First-principles data

Within r2SCAN+rVV10, Te-site Bi (Bi_Te) (site 4 of 4) in Ge4Sb2Te7 [R-3m] (substituted fraction x = 1/28) is found to have a lattice parameter a of 4.219 Å, a unit-cell parameter c of 72.74 Å, an average distance from the impurity site to the 6 nearest atoms of 2.944 Å and a per-atom volume change ΔV/V_0 of -0.322 %.